crystal & symmetry & method & remark & result \\
\hline
ScBr$_3$ & R$\bar{3}$ & r2SCAN+rVV10 and r2SCAN & - & band center of the strongest IR absorption 214 1/cm; I$_{IR}$ of the strongest band 760 km/mol; IR intensity summed over all modes 983 km/mol; highest polar LO phonon frequency 325 1/cm \\
CaMgP2Se6 & R3 & r2SCAN and r2SCAN+rVV10 & signs depend on the cell's orientation & r22 (electronic contribution) 1.45 pm/V; r33 (electronic contribution) -0.73 pm/V; r11 (electronic contribution) 0.28 pm/V; r41 (electronic contribution) 0.00 pm/V; r13 (electronic contribution) 0.01 pm/V; r51 (electronic contribution) 0.01 pm/V \\
AgCuInGaTe$_4$ & I$\bar{4}$ & r2SCAN+rVV10 & - & vibrational free energy at 50 K 20 meV/atom; vibrational free energy at 100 K 13 meV/atom; vibrational free energy at 200 K -15 meV/atom; vibrational free energy at 298 K -55 meV/atom; vibrational free energy at 600 K -222 meV/atom; vibrational free energy at 1000 K -502 meV/atom \\
B1 InN & - & r2SCAN+SOC & The undoped crystal's own electrons and holes change the coefficient by 10 μV/K or more up to 10¹⁹ per cm³ at 600 K and up to 10²⁰ at 900 K, and the second set's often at heavier doping and lower temperature too. Those values, of which some even have their sign reversed, hang on the gap, and on giving electrons and holes the same relaxation time. r2SCAN usually makes a gap too narrow. HSE06 gives these bands a gap of 0.96 eV & undoped Seebeck coefficient at 300 K in the density-of-states scattering model -556 μV K⁻¹; undoped Seebeck coefficient at 600 K in the density-of-states scattering model -226 μV K⁻¹; undoped Seebeck coefficient at 900 K in the density-of-states scattering model -137 μV K⁻¹ \\